First-principles data

Compound  Space group  measured  Theory  Remark  Result
ErAuSb  No. 216  -  r2SCAN+rVV10  -  energy release (−ΔE) on reactive uptake of N$_{2}$ 3.72 eV per molecule
PtRhF$_{6}$  No. 2  -  r2SCAN  -  ΔE$_{f}$ -1.54 eV per atom
EuThRh$_{2}$H$_{6}$  No. 225  -  r2SCAN  -  maximum local moment m$_{max}$ 6.71 μ_B; μ$_{0M}$ 0.82 T; Fermi-level spin polarization magnitude 18 %; energy change from FM to the most stable non-FM ordering 22 meV per magnetic atom
Li2MnO2  I212121  -  r2SCAN  -  maximum altermagnetic spin splitting 0.32 eV; average altermagnetic (AM) splitting of opposite-spin bands 0.089 eV; stabilization energy of the best altermagnetic state over the best non-altermagnetic state 23.2 meV per magnetic atom
Li$_{3}$LaP$_{2}$  No. 164  -  r2SCAN  -  compression modulus 59 GPa
ZnAl$_{2}$Te$_{4}$ (zinc aluminum telluride)  No. 11  ZnAl2Te4 (defect chalcopyrite, I-4): density = 4.95 g/cm³ (structure assignment uncertain)  r2SCAN+rVV10  -  crystal density 4.81 g/cc; signed distance to the hull of all other phases (positive above) 47 meV/atom; cohesive energy E$_{c}$ 3.25 eV per atom
Lu2Ni15Zn2  R-3m  -  r2SCAN  -  crystal density 9.71 g/cc; signed distance to the hull of all other phases (positive above) 27 meV/atom; cohesive energy E$_{c}$ 4.50 eV per atom; density of states at the Fermi level 0.83 per eV per atom
OH2Br2  P21  -  optB86b-vdW  -  calculated smallest direct band-gap energy E$_{g}$,dir 2.00 eV
CsIr(PO$_{4}$)$_{2}$  No. 12  -  HSE06  -  maximum local moment m$_{max}$ 0.83 μ_B; μ$_{0M}$ 0.00 T; energy change from FM to the most stable non-FM ordering -49 meV per magnetic atom
C$_{3}$H$_{3}$PN$_{2}$  No. 8  -  r2SCAN+D4  -  calculated smallest direct band-gap energy E$_{g}$,dir 4.38 eV
HfSeBr2  C2/m  -  rev-vdW-DF2  -  volume per atom 28.9 A^3/atom
RbNa$_{2}$Zn$_{3}$As$_{3}$  No. 193  -  r2SCAN  -  crystal density 4.16 g/cc; signed distance to the hull of all other phases (positive above) 36 meV/atom; cohesive energy E$_{c}$ 2.29 eV per atom
Cs$_{3}$BiS$_{3}$  No. 198  -  r2SCAN+rVV10  -  crystal density 4.38 g/cc; signed distance to the hull of all other phases (positive above) -79 meV/atom; cohesive energy E$_{c}$ 3.18 eV per atom
W4CoOs  I422  -  r2SCAN  -  ΔE$_{f}$ 0.21 eV per atom
Y$_{3}$Mg$_{2}$TiS$_{8}$  No. 166  -  r2SCAN  -  ΔE$_{f}$ -2.02 eV per atom
YbZrF$_{6}$  No. 225  -  r2SCAN  -  ΔE$_{f}$ -4.04 eV per atom
BaSi3P2Se4  C2/c  -  r2SCAN+rVV10  -  crystal density 4.04 g/cc; signed distance to the hull of all other phases (positive above) 28 meV/atom; cohesive energy E$_{c}$ 4.24 eV per atom
PNH$_{3}$I$_{3}$  No. 8  -  HSE06  -  calculated band-gap energy 2.38 eV
Cs$_{2}$Cr$_{2}$OF$_{5}$  No. 42  -  r2SCAN+U  -  volume per atom 16.4 A^3/atom
Na$_{2}$PdCl$_{6}$ (sodium hexachloropalladate(IV))  No. 14  -  r2SCAN+rVV10  -  crystal density 3.03 g/cc; signed distance to the hull of all other phases (positive above) -54 meV/atom; cohesive energy E$_{c}$ 2.95 eV per atom
Ta$_{2}$Be$_{3}$C$_{4}$  No. 194  -  r2SCAN  -  crystal density 8.51 g/cc; signed distance to the hull of all other phases (positive above) 283 meV/atom; cohesive energy E$_{c}$ 6.59 eV per atom; density of states at the Fermi level 0.20 per eV per atom
Co6H  C2/m  -  r2SCAN  -  maximum local moment m$_{max}$ 1.98 μ_B; μ$_{0M}$ 1.88 T; Fermi-level spin polarization magnitude 62 %; energy change from FM to the most stable non-FM ordering 43.5 meV per magnetic atom
UNSe  No. 166  -  r2SCAN  the magnetic order is undecided  maximum local moment m$_{max}$ 1.01 μ_B; μ$_{0M}$ 0.00 T; Fermi-level spin polarization magnitude 0.0 %; energy change from FM to the most stable non-FM ordering 0.0 meV per magnetic atom
orthorhombic Ni$_{3}$Sb  -  -  r2SCAN  -  compression modulus 188 GPa
NaFeSb  No. 129  -  r2SCAN+rVV10  -  ΔE$_{f}$ -0.20 eV per atom
GdO(OH)  P4/nmm  -  r2SCAN  -  volume per atom 10.6 A^3/atom
Pt$_{3}$Ag$_{3}$In$_{8}$Al$_{4}$  No. 123  -  PBEsol  -  mean linear thermal expansion coefficient at 300 K (full QHA, PBEsol) 16.7 ppm/°C; fraction of the positive thermal expansion canceled by negative-Grüneisen modes at 300 K (PBEsol) 0.0 %
K$_{2}$Ba$_{4}$S$_{5}$  No. 164  -  r2SCAN+rVV10  -  magnetization M 0.00 μ_B/atom
K2PtP2  Cmcm  -  r2SCAN  -  shear modulus 12 GPa; Young's modulus of elasticity 32 GPa
KMnFeO$_{4}$  No. 7  -  r2SCAN+U  the magnetic order is undecided  magnetization M 0.29 μ_B/atom
Nb$_{7}$S$_{12}$  No. 6  -  PBE  -  ΔE$_{f}$ -1.15 eV per atom
Nb$_{3}$S$_{4}$  No. 176  -  r2SCAN+rVV10  -  ΔE$_{f}$ -1.31 eV per atom